r2SCAN molecular dynamics predicts that the recoil ejection of Zn(SH) from the surface of zinc-blende ZnS(110), with one H2S for each top Zn, a third of them split into SH and H (kick along the outward normal to the group Zn(SH) as a whole, which has 3 Zn-S bonds to the surface and whose Zn lies 2.71 Å below the highest atom, 1.22 nm² cell at 0 K, one trajectory after a recoil of 10.83 eV) has a net potential-energy increase ΔE_p after 275.52 fs of 7.92 eV. r2SCAN molecular dynamics predicts that one impact of a neutral 5 eV F atom on freestanding monolayer h-BN (incident along the normal, aimed at a point 0.1 Å from the highest B atom, on a line that passes 0.10 Å from B at the top and 1.38 Å from N at the top, slab at 0 K, depths below the host's highest atom, negative above it) (remark: one trajectory, not a mean) has a net potential-energy increase ΔE_p after 1.2 fs of -0.42 eV, a net potential-energy increase ΔE_p after 9.7 fs of -0.55 eV, a net potential-energy increase ΔE_p after 18 fs of -0.76 eV, a net potential-energy increase ΔE_p after 26.5 fs of 3.30 eV, a net potential-energy increase ΔE_p after 32.4 fs of 0.35 eV and a net potential-energy increase ΔE_p after 54.7 fs of 1.77 eV. r2SCAN molecular dynamics predicts that the recoil ejection of S from the surface of copper (110) (clean starting surface, added sulfur coverage 8.4 nm⁻²) (kick along the outward normal to the S atom, which has 4 S-Cu bonds to the surface and is outermost, 0.72 nm² cell at 0 K, one trajectory after a recoil of 6.292 eV) has a net potential-energy increase ΔE_p after 8.74 fs of 0.61 eV, a net potential-energy increase ΔE_p after 18.4 fs of 1.76 eV, a net potential-energy increase ΔE_p after 27.53 fs of 2.67 eV, a net potential-energy increase ΔE_p after 40.1 fs of 3.35 eV, a net potential-energy increase ΔE_p after 54.72 fs of 3.91 eV and a net potential-energy increase ΔE_p after 75.26 fs of 4.39 eV. r2SCAN molecular dynamics gives one impact of a neutral 25 eV Ar atom on initially bare W(110), after adding 14.2 O per nm² (incident along the normal, aimed at a point 0.1 Å from the highest W atom, on a line that passes 1.59 Å from O 1.2 Å above the top and 1.61 Å from O 1.2 Å above the top, slab at 0 K, depths below the host's highest atom, negative above it) (remark: one trajectory, not a mean) a net potential-energy increase ΔE_p after 1.2 fs of -0.04 eV, a net potential-energy increase ΔE_p after 7.1 fs of 0.09 eV, a net potential-energy increase ΔE_p after 13 fs of 1.25 eV, a net potential-energy increase ΔE_p after 19.1 fs of 5.63 eV, a net potential-energy increase ΔE_p after 27.2 fs of 15.59 eV and a net potential-energy increase ΔE_p after 30.4 fs of 19.07 eV. r2SCAN molecular dynamics predicts that the recoil ejection of Mo from the surface of (2×1) O overlayer of 0.5 ML coverage on Mo(110), O in threefold hollows (kick along the outward normal to the Mo atom, which has 10 Mo-Mo and 2 Mo-O bonds to the surface and lies 1.12 Å below the highest atom, 1.12 nm² cell at 0 K, one trajectory after a recoil of 11.75 eV) has a net potential-energy increase ΔE_p after 104.78 fs of 8.82 eV, a net potential-energy increase ΔE_p after 131.78 fs of 9.33 eV, a net potential-energy increase ΔE_p after 164.77 fs of 9.89 eV and a net potential-energy increase ΔE_p after 203.77 fs of 9.06 eV. r2SCAN molecular dynamics predicts that one impact of a neutral 25 eV Ar atom on 4H-SiC(0001) with one H on each top Si atom (incident along the normal, aimed at a point 0.1 Å from the highest Si atom, on a line that passes 0.10 Å from H 1.5 Å above the top and 0.10 Å from Si at the top, slab at 0 K, depths below the host's highest atom, negative above it) (remark: one trajectory, not a mean) has a net potential-energy increase ΔE_p after 35.6 fs of 10.65 eV, a net potential-energy increase ΔE_p after 49.9 fs of 15.67 eV, a net potential-energy increase ΔE_p after 103.9 fs of 12.11 eV, a net potential-energy increase ΔE_p after 133.9 fs of 9.45 eV, a net potential-energy increase ΔE_p after 148.4 fs of 9.68 eV and a net potential-energy increase ΔE_p after 177 fs of 12.62 eV. r2SCAN molecular dynamics predicts that the recoil ejection of SiI from the surface of Si(100)-(2×1), with one H on each dimer atom, then modified (H replaced by I: 1.7 per nm²) (kick along the outward normal to the group SiI as a whole, which has 3 Si-Si bonds to the surface and whose Si lies 2.28 Å below the highest atom, 1.18 nm² cell at 0 K, one trajectory after a recoil of 31.24 eV) has a net potential-energy increase ΔE_p after 62.64 fs of 7.91 eV and a net potential-energy increase ΔE_p after 72.18 fs of 8.72 eV. r2SCAN molecular dynamics gives one impact of a neutral 25 eV Xe atom on GaN(0001) with three Cl for every four top Ga atoms (incident along the normal, on a line that passes 1.42 Å from Cl 1.8 Å above the top and 0.16 Å from Ga 0.1 Å below the top, slab at 0 K, depths below the host's highest atom, negative above it) (remark: one trajectory, not a mean) a net potential-energy increase ΔE_p after 1.3 fs of -0.04 eV, a net potential-energy increase ΔE_p after 11.6 fs of 0.01 eV, a net potential-energy increase ΔE_p after 22.3 fs of 0.53 eV, a net potential-energy increase ΔE_p after 33.1 fs of 2.60 eV, a net potential-energy increase ΔE_p after 46.7 fs of 5.81 eV and a net potential-energy increase ΔE_p after 62.3 fs of 7.84 eV. r2SCAN molecular dynamics gives one impact of a neutral 25 eV Ar atom on chlorinated monoclinic HfO2(-111), with 2.3 terminal Cl and 6.9 bridging Cl per nm² (incident along the normal, aimed at a point 0.1 Å from the highest Hf atom, on a line that passes 0.10 Å from Hf at the top and 1.27 Å from O 1.5 Å below the top, slab at 0 K, depths below the host's highest atom, negative above it) (remark: the total energy wasn't well conserved; one trajectory, not a mean) a net potential-energy increase ΔE_p after 516.4 fs of 5.16 eV. r2SCAN molecular dynamics predicts that one impact of a neutral 50 eV Ar atom on Si0.5Ge0.5(100)-p(2×2) (clean, buckled dimers) (incident at 75° from the normal, on a line that passes 1.37 Å from Ge 1.4 Å below the top and 1.78 Å from Si 0.9 Å below the top, slab at 0 K, depths below the host's highest atom, negative above it) (remark: one trajectory, not a mean) has a net potential-energy increase ΔE_p after 0.8 fs of 0.00 eV, a net potential-energy increase ΔE_p after 5 fs of 0.03 eV, a net potential-energy increase ΔE_p after 9.2 fs of 0.08 eV, a net potential-energy increase ΔE_p after 13.4 fs of 0.11 eV, a net potential-energy increase ΔE_p after 17.6 fs of 0.08 eV and a net potential-energy increase ΔE_p after 21.8 fs of 0.03 eV. r2SCAN molecular dynamics gives the recoil ejection of SF2 from the surface of monolayer of MoS2, then modified (added F: 1.4 per nm²) (kick along the outward normal to the group SF2 as a whole, which has 3 S-Mo bonds to the surface and whose S lies 1.35 Å below the highest atom, 1.40 nm² cell at 0 K, one trajectory after a recoil of 2.554 eV) (remark: may be off, as the trajectory didn't conserve energy well) a net potential-energy increase ΔE_p after 24.39 fs of 1.43 eV, a net potential-energy increase ΔE_p after 83.23 fs of 2.29 eV, a net potential-energy increase ΔE_p after 151.88 fs of 1.89 eV and a net potential-energy increase ΔE_p after 204.19 fs of 1.67 eV. r2SCAN molecular dynamics gives one impact of a neutral 35 eV Ar atom on reconstructed a-Al2O3 surface with F (incident along the normal, aimed at a point 0.1 Å from the middle of the widest gap between the top atoms, on a line that passes 0.39 Å from Al 1.4 Å below the top and 1.55 Å from O 0.9 Å below the top, slab at 0 K, depths below the host's highest atom, negative above it) (remark: one trajectory, not a mean; a learned potential made the glass) a net potential-energy increase ΔE_p after 64.6 fs of 19.05 eV, a net potential-energy increase ΔE_p after 107 fs of 19.37 eV, a net potential-energy increase ΔE_p after 147.3 fs of 17.46 eV, a net potential-energy increase ΔE_p after 168.3 fs of 16.21 eV, a net potential-energy increase ΔE_p after 207.4 fs of 14.84 eV and a net potential-energy increase ΔE_p after 248.7 fs of 13.19 eV. r2SCAN molecular dynamics predicts that the recoil ejection of O from the surface of fluorinated bixbyite In2O3(111) with 3.4 bridging F per nm² (kick 50° from the outward normal at a random open azimuth to the O atom, which has 3 O-In bonds to the surface and lies 0.63 Å below the highest atom, 1.78 nm² cell at 0 K, one trajectory after a recoil of 7.463 eV) has a net potential-energy increase ΔE_p after 9.05 fs of 2.20 eV, a net potential-energy increase ΔE_p after 17.58 fs of 3.50 eV, a net potential-energy increase ΔE_p after 26.25 fs of 4.48 eV, a net potential-energy increase ΔE_p after 38.73 fs of 5.44 eV, a net potential-energy increase ΔE_p after 54.97 fs of 5.96 eV and a net potential-energy increase ΔE_p after 84.12 fs of 6.14 eV. r2SCAN molecular dynamics predicts that one impact of a neutral 50 eV Ar atom on clean TiN(100) (incident along the normal, aimed at a point 0.1 Å from the highest atom, which is N, on a line that passes 0.10 Å from N at the top and 0.10 Å from Ti 2.2 Å below the top, slab at 0 K, depths below the host's highest atom, negative above it) (remark: one trajectory, not a mean) has a net potential-energy increase ΔE_p after 0.8 fs of -0.03 eV, a net potential-energy increase ΔE_p after 5 fs of 0.10 eV, a net potential-energy increase ΔE_p after 9.2 fs of 1.26 eV, a net potential-energy increase ΔE_p after 13.5 fs of 7.23 eV, a net potential-energy increase ΔE_p after 18.4 fs of 16.81 eV and a net potential-energy increase ΔE_p after 20.7 fs of 20.25 eV. r2SCAN molecular dynamics predicts that the recoil ejection of NH from the surface of initially bare β-Si3N4(10-10), then modified (added HF: 0.8 per nm²) (kick along the outward normal to the group NH as a whole, which has 2 N-Si bonds to the surface and whose N lies 2.06 Å below the highest atom, 1.32 nm² cell at 0 K, one trajectory after a recoil of 9.198 eV) has a net potential-energy increase ΔE_p after 5.15 fs of 2.22 eV, a net potential-energy increase ΔE_p after 11.48 fs of 4.81 eV, a net potential-energy increase ΔE_p after 21.35 fs of 6.96 eV, a net potential-energy increase ΔE_p after 34.05 fs of 7.25 eV, a net potential-energy increase ΔE_p after 51.27 fs of 6.94 eV and a net potential-energy increase ΔE_p after 71.26 fs of 7.22 eV. r2SCAN molecular dynamics predicts that the recoil ejection of GeF from the surface of HF-modified Ge(100) (1.6 HF nm⁻² added to the bare p(2×2) buckled-dimer surface) (kick along the outward normal to the group GeF as a whole, which has 3 Ge-Ge bonds to the surface and whose Ge lies 1.68 Å below the highest atom, 1.28 nm² cell at 0 K, one trajectory after a recoil of 6.676 eV) has a net potential-energy increase ΔE_p after 14.8 fs of 0.80 eV, a net potential-energy increase ΔE_p after 29.8 fs of 2.18 eV, a net potential-energy increase ΔE_p after 47.8 fs of 3.16 eV, a net potential-energy increase ΔE_p after 67.3 fs of 3.58 eV, a net potential-energy increase ΔE_p after 89.8 fs of 3.87 eV and a net potential-energy increase ΔE_p after 115.3 fs of 4.29 eV. r2SCAN molecular dynamics predicts that the recoil ejection of IrO from the surface of Ir(111), with a quarter layer of O in fcc hollows (2×2) (kick along the outward normal to the group IrO as a whole with ligands that it shared with its neighbours, which has 9 Ir-Ir and 2 O-Ir bonds to the surface and whose Ir lies 1.22 Å below the highest atom, 1.02 nm² cell at 0 K, one trajectory after a recoil of 9.908 eV) has a net potential-energy increase ΔE_p after 17.04 fs of 1.11 eV, a net potential-energy increase ΔE_p after 38.04 fs of 2.57 eV, a net potential-energy increase ΔE_p after 59.04 fs of 3.94 eV, a net potential-energy increase ΔE_p after 83.04 fs of 5.73 eV, a net potential-energy increase ΔE_p after 115.93 fs of 7.32 eV and a net potential-energy increase ΔE_p after 154.93 fs of 8.36 eV. r2SCAN molecular dynamics gives the recoil ejection of ZnCl from the surface of initially bare wurtzite ZnO(10-10), then modified (O replaced by 2 Cl: 4.5 per nm²) (kick along the outward normal to the group ZnCl as a whole with ligands that it shared with its neighbours, which has 1 Zn-O, 2 Zn-Cl and 1 Cl-Zn bonds to the surface and whose Zn lies 1.23 Å below the highest atom, 1.34 nm² cell at 0 K, one trajectory after a recoil of 9.182 eV) (remark: may be off, as the trajectory didn't conserve energy well) a net potential-energy increase ΔE_p after 13.92 fs of 0.85 eV, a net potential-energy increase ΔE_p after 25.36 fs of 1.57 eV, a net potential-energy increase ΔE_p after 39.53 fs of 2.22 eV, a net potential-energy increase ΔE_p after 54.44 fs of 2.79 eV, a net potential-energy increase ΔE_p after 70.87 fs of 3.52 eV and a net potential-energy increase ΔE_p after 88.06 fs of 3.83 eV. r2SCAN molecular dynamics gives the recoil ejection of Pt from the surface of bare Pt(111) (kick 25° from the outward normal at a random open azimuth to the Pt atom, which has 9 Pt-Pt bonds to the surface and is outermost, 0.80 nm² cell at 0 K, one trajectory after a recoil of 10.52 eV) a net potential-energy increase ΔE_p after 19.34 fs of 0.71 eV, a net potential-energy increase ΔE_p after 37.03 fs of 1.59 eV, a net potential-energy increase ΔE_p after 55.63 fs of 2.46 eV, a net potential-energy increase ΔE_p after 75.39 fs of 3.43 eV, a net potential-energy increase ΔE_p after 100.47 fs of 4.59 eV and a net potential-energy increase ΔE_p after 128.18 fs of 5.52 eV. r2SCAN molecular dynamics gives one impact of a neutral 25 eV Ar atom on α-cristobalite SiO2(101) with 4.9 single silanols per nm², after adding 2.5 HCl per nm² (incident along the normal, aimed at a point 0.1 Å from the highest Si atom, on a line that passes 1.16 Å from H 0.5 Å above the top and 0.81 Å from O 0.1 Å below the top, slab at 0 K, depths below the host's highest atom, negative above it) (remark: the total energy wasn't well conserved; one trajectory, not a mean) a net potential-energy increase ΔE_p after 346 fs of 4.93 eV and a net potential-energy increase ΔE_p after 508 fs of 3.46 eV. r2SCAN molecular dynamics predicts that one impact of a neutral 25 eV Ar atom on monolayer of WS2 (incident along the normal, on a line that passes 0.49 Å from S at the top and 1.42 Å from W 1.6 Å below the top, slab at 0 K, depths below the host's highest atom, negative above it) (remark: one trajectory, not a mean) has a net potential-energy increase ΔE_p after 1.2 fs of -0.01 eV, a net potential-energy increase ΔE_p after 7.1 fs of 0.11 eV, a net potential-energy increase ΔE_p after 13.1 fs of 1.20 eV, a net potential-energy increase ΔE_p after 19.4 fs of 6.17 eV, a net potential-energy increase ΔE_p after 25.6 fs of 11.97 eV and a net potential-energy increase ΔE_p after 29.6 fs of 12.10 eV.